compound & symmetry & system & method & remark & net spin moment of the cell [μB] & largest spin moment on one atom [μB] \\
\hline
Ga3Al3PAs5 & P1 & neutral gallium vacancy (site 2 of 3), 24-site supercell & SCAN+rVV10 & doubtful: the moment doesn't fit the electron count, so bands are partly filled on this k-mesh & 0.667 & 0.205 \\
TiGa2F8 & C2/m & substitutional germanium impurity at the gallium site, 1 out of 6 & LDA+U & - & 1 & 0.893 \\
Cu2MnSiS4 & I-42m & neutral manganese vacancy, 32-site supercell & PBEsol & - & 13 & 4.004 \\
Cs2MnCl4 & C2/m & neutral native manganese interstitial, 28-site supercell & r²SCAN & - & 3.002 & 4.458 \\
Ti3VTe6 & R-3 & neutral vanadium on the titanium site (6-fold site), 30-site supercell & HSE06 & doubtful & 7.814 & 2.531 \\
ordered In0.75Ga0.25N & P-4m2 & neutral native nitrogen interstitial, 32-site supercell & r²SCAN & - & 1.074 & 0.275 \\
GaF3 & Cmcm & neutral F vacancy (site 4 of 4), 24-atom cell & PBEsol & - & 0.958 & 0.135 \\
BaPbHf2O6 & Imm2 & N substituting for O (site 1 of 3), 1 in 18 & TASK & - & 0.998 & 0.552 \\
Ga5Al2As5Sb2 & Cm & neutral antimony vacancy (next to 3 Al and 1 Ga), 42-site supercell & HSE06 & doubtful & 0.500 & 0.081 \\
Sr3Al2Hf3O12 & R3 & neutral aluminum vacancy (site 1 of 2), 40-site supercell & MS-PBEl & - & 3 & 0.597 \\
delafossite AgInO2 & - & substitutional niobium impurity at the silver site, 1 out of 7 & rVV10 & doubtful: the moment doesn't fit the electron count, so bands are partly filled on this k-mesh & 2.577 & 1.639 \\
Pb3O4 & P42/mbc & substitutional copper impurity at the lead site (3-fold site), 1 out of 12 & MVS & - & 1 & 0.591 \\